DFT results

compound, symmetry, theory, remark, "piezoelectric polarisation per unit strain, e34 [C/m2]", "piezoelectric polarisation per unit strain, e36 [C/m2]"
monoclinic V4FeCuO12, No. 5, r²SCAN+U and HSE06, signs depend on the cell's orientation, -0.11, -0.02